- (303̄2)-oriented KXe₃₄F surface [P6̄m2, No. 187]: r2SCAN+rVV10 (remark: perhaps lowered by a distortion) surface energy 0.05 J/m²
- (211)-oriented CuGaSi₂P₄ surface [I4̄2m, No. 121]: r2SCAN+rVV10 surface energy 1.21 J/m²
- Au2InAl3 [R-3m], (10-17) surface: r²SCAN surface energy 0.95 J/m²
- NbNi4IrCuTe2 [C2/m], (100) surface, no spin: r²SCAN surface energy 0.32 J/m²
- (110)-oriented MgS surface [P4/m, No. 83]: r²SCAN surface energy 0.77 J/m²
- (101̄0)-oriented PdPt₃Bi₄ surface [P3̄m1, No. 164]: PBEsol surface energy 0.75 J/m²
- Hf3Pt2CuInSn2 [P3m1], (01-11) surface: r²SCAN surface energy 1.72 J/m²
- (112̄0)-oriented Ir₄SiTe₇ surface [R3, No. 146]: r²SCAN surface energy 0.68 J/m²